DFT results

spinel cadmium indium selenide (space group Fd3̄m, cubic)
functional: r2SCAN+rVV10
binding energy of a hydrogen-like donor: 5.0 meV
orbital radius of a hydrogen-like donor: 100.3 Å
static permittivity that screens a point charge: 14.2

Ba2Sc2O5 (space group Ima2)
functional: DFT-r2SCAN
formation energy: -3.41 eV/atom

Zr₂CO (space group R3̄m, rhombohedral)
functional: DFT-r2SCAN
calculated band gap: 0.00 eV

IrOsSbTeS₂ (010) surface (space group Pca2₁, orthorhombic)
functional: r2SCAN+rVV10
surface energy: 1.26 J/m2